{"compound": "As5Se8", "space_group": "F-43m", "method": "r2SCAN+rVV10", "B0 [GPa]": 38}
{"compound": "LiSr3Cd", "space_group": "Cmcm", "method": "r2SCAN", "first-neighbor distance r(Li–Sr) [Å]": 3.55, "first-neighbor distance r(Sr–Cd) [Å]": 3.55}
{"compound": "RbInGa2Br8", "space_group": "P-3", "method": "r2SCAN+rVV10", "average volume per atom [Å3/atom]": 35.3}
{"compound": "La6CO5", "space_group": "C2/m", "method": "r2SCAN", "Im ε_inter at ħω = 3 eV": 1.9, "Im ε_inter at ħω = 5 eV": 1.7}